Computed values

At the DLPNO-CCSD(T)/CBS//B3LYP-D4 plus ωB97M-V/SMD solvation level, the rupture of the Si–N linkage upon OH⁻ attack on Si(NHSiH₃)₂(OH)–NHSiH₃ (a molecular model of silicon nitride) in aqueous media (explicit solvation by 3 further H2O, 1 mol dm⁻³ etchant, by an associative mechanism) (remark: this method missed its lab check; ωB97M-V's Si-N barriers are far below those from measured etch rates) shows a log10 k (Eyring, per bond, k in s⁻¹, 25 °C, 1 M etchant) of 1.9.
At the r2SCAN-D4/SMD//B3LYP-D4 level, the reaction in which HF cleaves the Zr–N bond of ZrF₃-NH₂, a model fragment of an oxidised zirconium nitride surface, in an aqueous medium (1 M etchant, 3 more waters treated explicitly, bond from the metal to the incoming group forms first) (remark: this method missed its lab check; the change with temperature is unreliable; the metal has fewer neighbors than in many solids, so may react far more easily than its film; the metal may hold too few waters; ωB97M-V's barriers on metals are below measured ones) shows a log10 k (Eyring, per bond, k in s⁻¹, 80 °C, 1 M etchant) of 6.9.
At the PBE0-D3(BJ)/SMD//B3LYP-D4 level, the aqueous cleavage of the Si-H bond of SiH-H on an edge of a ten-atom cage cut from silicon and capped with H, as on a (100) face (a cluster model of silicon) by water (helped by H3PO4) (3 further explicit waters, etchant at 1 mol/L, direct path with no adduct) (remark: this method missed its lab check; the change with temperature is unreliable) shows a log10 k (Eyring, per bond, k in s⁻¹, 80 °C, 1 M etchant) of -8.3 and a log10 k (Eyring, per bond, k in s⁻¹, 160 °C, 1 M etchant) of -6.3.
At the ωB97M-V/C-PCM//B3LYP-D4 level, the Si-Si bond of the silicon native-oxide cluster model SiH(OSiH₃)(SiH₃)-SiH₃ undergoing oxidation by H₂O₂ plus HF in aqueous solution (1 mol dm⁻³ preassociated etchant, 3 further water molecules treated explicitly, oxidation in more than one elementary step) (remark: this method missed its lab check; the change with temperature is unreliable) shows a log10 of the pseudo-first-order Eyring rate constant per bond in s⁻¹ at 80 °C and 1 mol/L preassociated etchant of -5.9.
At the LC-ωPBE-D3(BJ)/SMD//B3LYP-D4 level, aqueous-phase oxidation of the Ge-Ge bond of Ge(GeH₃)₂(OH)-GeH₃ (Ge cluster model) by H₂O₂ + NH₃ (1 mol dm⁻³ preassociated etchant, 3 further water molecules treated explicitly, oxidation in more than one elementary step) (remark: this method missed its lab check; the change with temperature is unreliable; ωB97M-V's barriers for Ge and SiGe are far above those from measured etch rates) shows a log10 of the pseudo-first-order Eyring rate constant per bond in s⁻¹ at 80 °C and 1 mol/L preassociated etchant of -7.8.
According to ωB97M-V/C-PCM//B3LYP-D4, the aqueous cleavage of the Si-Si bond of Si(OH)₂-Si on an edge of a ten-atom silicon cage capped with H, as on a (100) face (a cluster model of silicon), by water (helped by NH₃) (explicit solvation by 3 further H2O, 1 mol dm⁻³ etchant, by an associative mechanism) (remark: this method missed its lab check; the change with temperature is unreliable) has a log10 k (Eyring, per bond, k in s⁻¹, 80 °C, 1 M etchant) of 3.1.
At the LC-ωPBE-D3(BJ)/SMD//B3LYP-D4 level, the aqueous cleavage of the Si-C bond of SiF3-C(SiH3)3 (a cluster model of SiC or SiCO) by HF2⁻ (3 further explicit waters, etchant at 1 mol/L, associative path) (remark: this method missed its lab check; the change with temperature is unreliable; rough, as its top isn't a saddle) shows a log10 k (Eyring, per bond, k in s⁻¹, 80 °C, 1 M etchant) of -3.7.
According to PBE0-D3(BJ)/SMD//B3LYP-D4, the aqueous oxidation of the Si-Si bond of SiF3-SiH2PH2 (a cluster model of phosphorus-doped silicon) by HO2⁻ (stepwise oxidation mechanism, 3 additional explicit waters, etchant concentration 1 mol/L) (remark: this method missed its lab check; the change with temperature is unreliable) has a log10 k (Eyring, per bond, k in s⁻¹, 80 °C, 1 M etchant) of 8.3.
According to PBE0-D3(BJ)/SMD//B3LYP-D4, the Si–H hydrolysis step for Si(SiH₃)F₂-H in water, facilitated by NH₃ (silicon cluster model) (explicit solvation by 3 further H2O, 1 mol dm⁻³ etchant, by an associative mechanism) (remark: this method missed its lab check; the change with temperature is unreliable) has a log10 k (Eyring, per bond, k in s⁻¹, 80 °C, 1 M etchant) of 5.4.
According to LC-ωPBE-D3(BJ)/SMD//B3LYP-D4, the H₃O⁺-assisted aqueous reaction of H₃PO₄ with the low-k SiOCH model cluster Si(CH₃)₃-OSiH₃ that breaks the Si–O bond (adduct-free direct pathway, 1 M etchant as a preformed complex, 3 added explicit waters) (remark: this method missed its lab check; the change with temperature is unreliable) has a log10 of the pseudo-first-order Eyring rate constant per bond in s⁻¹ at 80 °C and 1 mol/L preassociated etchant of -2.7 and a log10 of the pseudo-first-order Eyring rate constant per bond in s⁻¹ at 160 °C and 1 mol/L preassociated etchant of -1.6.
According to PBE0-D3(BJ)/SMD//B3LYP-D4, aqueous-phase Si–O bond cleavage by H2O, aided by NH₃, in the SiO_xN_y model cluster Si(NH₂)₂(OH)-OSiH₃ (explicit solvation by 3 further H2O, 1 mol dm⁻³ etchant, by an associative mechanism) (remark: this method missed its lab check; the change with temperature is unreliable; probably overstates the barrier, as another protonated group would leave first) has a log10 k (Eyring, per bond, k in s⁻¹, 80 °C, 1 M etchant) of 1.3.
According to ωB97M-V/C-PCM//B3LYP-D4, Si–Si bond oxidation in SiH(SiH₃)F-SiH₃ (Si cluster model) by aqueous HO₂⁻ (stepwise oxidation mechanism, 3 additional explicit waters, etchant concentration 1 mol/L) (remark: this method missed its lab check; the change with temperature is unreliable; another of the molecules may react from a side branch more easily) has a log10 k (Eyring, per bond, k in s⁻¹, 80 °C, 1 M etchant) of 8.2.
According to PBE0-D3(BJ)/SMD//B3LYP-D4, the cleavage of the W–O bond by aqueous OH⁻ in the WO₂(OH)-OWO₂OH cluster model of WO₃ (microsolvated by 2 additional H2O, c(etchant) = 1 mol/L, bond hydrolysis) (remark: this method missed its lab check; the change with temperature is unreliable; rough, as its top isn't a saddle; the metal has fewer neighbors than in many solids, so may react far more easily than its film; the metal may hold too few waters; ωB97M-V's barriers on metals are below measured ones; forms with a further bridge, which can be much lower, were left out) has a log10 k (Eyring, per bond, k in s⁻¹, 80 °C, 1 M etchant) of 8.6.
At the PBE0-D3(BJ)/SMD//B3LYP-D4 level, the aqueous cleavage of the Sc-O bond of Sc(OH)F(H2O)-OSc(OH)2(H2O) (a cluster model of Sc2O3) by H2O2 (keeping its O-O bond) (3 further explicit waters, etchant at 1 mol/L, a path on which the metal first binds the new group) (remark: this method missed its lab check; the change with temperature is unreliable; the metal has fewer neighbors than in many solids, so may react far more easily than its film; the metal may hold too few waters; ωB97M-V's barriers on metals are below measured ones; forms with a further bridge, which can be much lower, were left out) shows a log10 k (Eyring, per bond, k in s⁻¹, 80 °C, 1 M etchant) of 7.3.
At the r2SCAN-D4/SMD//B3LYP-D4 level, aqueous cleavage of the Hf-O bond in Hf(OH)₃-OTi(OH)₃ (cluster model of doped or mixed HfO₂) by H₂O₂ with its O-O bond intact (1 M etchant, 3 more waters treated explicitly, bond from the metal to the incoming group forms first) (remark: this method missed its lab check; the change with temperature is unreliable; the metal has fewer neighbors than in many solids, so may react far more easily than its film; the metal may hold too few waters; ωB97M-V's barriers on metals are below measured ones; forms with a further bridge, which can be much lower, were left out) shows a log10 k (Eyring, per bond, k in s⁻¹, 80 °C, 1 M etchant) of 4.7.
At the PBE0-D3(BJ)/SMD//B3LYP-D4 level, the Si-O bond-breaking step in the aqueous etch of Si(CH₃)(OH)₂-OSi(OH)₃ (low-k organosilicate glass cluster model) by two HF (extra explicit H2O: 3, etchant: 1 mol/L, preassociated, mechanism: associative) (remark: this method missed its lab check; the change with temperature is unreliable) shows a log10 of the pseudo-first-order Eyring rate constant per bond in s⁻¹ at 80 °C and 1 mol/L preassociated etchant of 1.0.
At the PBE0-D3(BJ)/SMD//B3LYP-D4 level, the aqueous oxidation of the Si-Si bond of Si(OH)3-Si(GeH3)3 (a cluster model of SiGe) by H2O2 (3 further explicit waters, etchant at 1 mol/L, multistep oxidation) (remark: this method missed its lab check; the change with temperature is unreliable) shows a log10 k (Eyring, per bond, k in s⁻¹, 80 °C, 1 M etchant) of -1.2.
At the LC-ωPBE-D3(BJ)/SMD//B3LYP-D4 level, Si–Si bond oxidation in Si(SiH₃)(OH)₂-SiH₃ (Si cluster model) by aqueous HO₂⁻ (stepwise oxidation mechanism, 6 additional explicit waters, etchant concentration 1 mol/L) (remark: this method missed its lab check; the change with temperature is unreliable) shows a log10 k (Eyring, per bond, k in s⁻¹, 80 °C, 1 M etchant) of 3.7.
At the LC-ωPBE-D3(BJ)/SMD//B3LYP-D4 level, Si–Si bond oxidation in Si(SiH₃)F₂-SiH₃ (Si cluster model) by aqueous HO₂⁻ (1 extra explicit H2O, 1 M etchant, multistep oxidation) (remark: this method missed its lab check; the change with temperature is unreliable; with so few waters the barrier may be far off) shows a log10 k (Eyring, per bond, k in s⁻¹, 80 °C, 1 M etchant) of 6.7.
According to ωB97M-V/C-PCM//B3LYP-D4, breaking of the Si-H bond of SiH₃-H by HF₂⁻ ions accompanied by NH₄⁺ in aqueous solution (extra explicit H2O: 3, etchant: 1 mol/L, preassociated, mechanism: associative) (remark: this method missed its lab check; the change with temperature is unreliable) has a log10 of the pseudo-first-order Eyring rate constant per bond in s⁻¹ at 80 °C and 1 mol/L preassociated etchant of 0.5.
At the DLPNO-CCSD(T)/CBS//B3LYP-D4 plus ωB97M-V/SMD solvation level, the aqueous cleavage of the Si-C bond of SiF3-CH=CH2 (a cluster model of a low-k film, as made or after a plasma) by F⁻ (3 further explicit waters, etchant at 1 mol/L, associative path) (remark: this method missed its lab check; the change with temperature is unreliable) shows a log10 k (Eyring, per bond, k in s⁻¹, 80 °C, 1 M etchant) of -5.5.
At the LC-ωPBE-D3(BJ)/SMD//B3LYP-D4 level, the H₃PO₄-assisted hydrolysis of the Si-O bond of Si(OH)₂F-OH in aqueous solution (explicit solvation by 3 further H2O, 1 mol dm⁻³ etchant, by an associative mechanism) (remark: this method missed its lab check; the change with temperature is unreliable) shows a log10 k (Eyring, per bond, k in s⁻¹, 80 °C, 1 M etchant) of 2.7 and a log10 k (Eyring, per bond, k in s⁻¹, 160 °C, 1 M etchant) of 2.4.
At the ωB97M-V/C-PCM//B3LYP-D4 level, the H₃O⁺-assisted cleavage of the Si–N bond of Si(NHSiH₃)₃-NH₂ (a Si3N4 model cluster) by H₃PO₄ in water (extra explicit H2O: 3, etchant: 1 mol/L, preassociated, mechanism: associative) (remark: this method missed its lab check; the change with temperature is unreliable; ωB97M-V's Si-N barriers are far below those from measured etch rates) shows a log10 of the pseudo-first-order Eyring rate constant per bond in s⁻¹ at 80 °C and 1 mol/L preassociated etchant of 10.1 and a log10 of the pseudo-first-order Eyring rate constant per bond in s⁻¹ at 160 °C and 1 mol/L preassociated etchant of 8.4.
At the ωB97M-V/C-PCM//B3LYP-D4 level, the breaking of the Si-Ge bond in a cluster model of SiGe, SiH(GeH₃)F-GeH₃, on reaction with HF in the aqueous phase (explicit solvation by 3 further H2O, 1 mol dm⁻³ etchant, by an associative mechanism) (remark: this method missed its lab check; the change with temperature is unreliable; ωB97M-V's barriers for Ge and SiGe are far above those from measured etch rates) shows a log10 k (Eyring, per bond, k in s⁻¹, 80 °C, 1 M etchant) of -1.7.
According to PBE0-D3(BJ)/SMD//B3LYP-D4, the aqueous cleavage of the Si-Si bond of SiH3-SiH3 (a cluster model of silicon) by HF2⁻ (1 further explicit water, etchant at 1 mol/L, associative path) (remark: this method missed its lab check; the change with temperature is unreliable; with so few waters the barrier may be far off) has a log10 k (Eyring, per bond, k in s⁻¹, 80 °C, 1 M etchant) of -3.0.
According to PBE0-D3(BJ)/SMD//B3LYP-D4, the cleavage of the Si-N bond in Si(NH₂)(OH)₂-NH₂ (Si3N4 cluster model) by aqueous HF in the presence of HCl (extra explicit H2O: 3, etchant: 1 mol/L, preassociated, mechanism: associative) (remark: this method missed its lab check; the change with temperature is unreliable; ωB97M-V's Si-N barriers are far below those from measured etch rates) has a log10 of the pseudo-first-order Eyring rate constant per bond in s⁻¹ at 80 °C and 1 mol/L preassociated etchant of 6.9.
At the PBE0-D3(BJ)/SMD//B3LYP-D4 level, the aqueous-phase oxidation of Si(OH)₂-Si at its Si-Si bond (edge site, H-passivated Si10 cluster, (100) model) by H₂O₂ with HCl (1 mol dm⁻³ preassociated etchant, 3 further water molecules treated explicitly, oxidation in more than one elementary step) (remark: this method missed its lab check; the change with temperature is unreliable) shows a log10 of the pseudo-first-order Eyring rate constant per bond in s⁻¹ at 80 °C and 1 mol/L preassociated etchant of -0.9.
At the r2SCAN-D4/SMD//B3LYP-D4 level, Sn-O bond breaking by H2O in the water-solvated SnF₃-OSn(OH)₃ cluster model of SnO₂ (pure-water hydrolysis, 3 explicit water molecules added) (remark: this method missed its lab check; the change with temperature is unreliable; the metal has fewer neighbors than in many solids, so may react far more easily than its film; the metal may hold too few waters; ωB97M-V's barriers on metals are below measured ones; forms with a further bridge, which can be much lower, were left out) shows a log10 of the pseudo-first-order Eyring rate constant per bond in s⁻¹ at 80 °C in pure water of 2.9 and a log10 of the pseudo-first-order Eyring rate constant per bond in s⁻¹ at 160 °C in pure water of 4.7.
According to LC-ωPBE-D3(BJ)/SMD//B3LYP-D4, the oxidation by H₂O₂(aq) combined with H₃O⁺ of the indium-arsenic bond in the In(OH)₂(H₂O)-AsH₂ cluster used to model InAs (1 mol dm⁻³ preassociated etchant, 3 further water molecules treated explicitly, oxidation in more than one elementary step) (remark: this method missed its lab check; the change with temperature is unreliable; B3LYP-D4 and ωB97M-V disagree, so the saddle may be misplaced; the metal has fewer neighbors than in many solids, so may react far more easily than its film; the metal may hold too few waters; ωB97M-V's barriers on metals are below measured ones) has a log10 of the pseudo-first-order Eyring rate constant per bond in s⁻¹ at 80 °C and 1 mol/L preassociated etchant of -5.0.
At the PBE0-D3(BJ)/SMD//B3LYP-D4 level, the aqueous cleavage of the Zn-O bond of Zn(OH)(H2O)2-OZn(OH)(H2O)2 (a cluster model of an oxide of In, Ga, Zn or Sn, such as IGZO or ITO) by acid hydrolysis with H3O⁺ (microsolvated by 3 additional H2O, c(etchant) = 1 mol/L, bond hydrolysis) (remark: this method missed its lab check; the change with temperature is unreliable; the metal has fewer neighbors than in many solids, so may react far more easily than its film; the metal may hold too few waters; ωB97M-V's barriers on metals are below measured ones; forms with a further bridge, which can be much lower, were left out) shows a log10 k (Eyring, per bond, k in s⁻¹, 80 °C, 1 M etchant) of 7.4 and a log10 k (Eyring, per bond, k in s⁻¹, 160 °C, 1 M etchant) of 8.4.
At the PBE0-D3(BJ)/SMD//B3LYP-D4 level, the H₂O₂-induced oxidation in water of the In–P linkage in an In(OH)₂(H₂O)–PH₂ cluster representing InP (stepwise oxidation mechanism, 2 additional explicit waters, etchant concentration 1 mol/L) (remark: this method missed its lab check; the change with temperature is unreliable; B3LYP-D4 and ωB97M-V disagree, so the saddle may be misplaced; the metal has fewer neighbors than in many solids, so may react far more easily than its film; the metal may hold too few waters; ωB97M-V's barriers on metals are below measured ones) shows a log10 k (Eyring, per bond, k in s⁻¹, 80 °C, 1 M etchant) of -1.9.
According to LC-ωPBE-D3(BJ)/SMD//B3LYP-D4, aqueous Si–O hydrolysis (cluster: Si(OSiH₃)₃-OH, model for: SiO₂, reagent: H2O, assisting species: HF) (explicit solvation by 3 further H2O, 1 mol dm⁻³ etchant, by an associative mechanism) (remark: this method missed its lab check; the change with temperature is unreliable) has a log10 k (Eyring, per bond, k in s⁻¹, 80 °C, 1 M etchant) of -1.2.